We ran r2SCAN+rVV10 on CoFeH2O4 [C2/m, No. 12] and found that its formation enthalpy is -1.32 eV/atom.
We ran r²SCAN on CdS3SbTl [Pmn21, No. 31] and found that its formation enthalpy is -0.52 eV/atom.
We ran rev-vdW-DF2 on BiTe2 [P-3m1] and found that its formation enthalpy is -0.09 eV/atom.
When AgHgPd2 [I4/mmm, No. 139] is calculated with r²SCAN, the formation enthalpy is -0.19 eV/atom.